Simulation summary

Crystal  Space group  System  Functional  Remark  Theoretical band gap (at a rigid opening of 0.25 Å) [eV]  Theoretical band gap (at a rigid opening of 0.45 Å) [eV]  Theoretical band gap (at a rigid opening of 0.6 Å) [eV]  Theoretical band gap (at a rigid opening of 0.65 Å) [eV]  Theoretical band gap (at a rigid opening of 0.9 Å) [eV]  Theoretical band gap (at a rigid opening of 1.4 Å) [eV]
cubic Si  Fd-3m  cleavage along a (111) plane doped with Ge at Si sites, Γ_Ge = 3.9 nm⁻² (1 per 2 primitive 2D cells), cell charge q = 0, cleaved between atomic planes spaced by 2.36 Å  DFT (r2SCAN)  on a k-mesh that may miss the band edges  0.80  0.73  0.65  0.62  0.44  0.13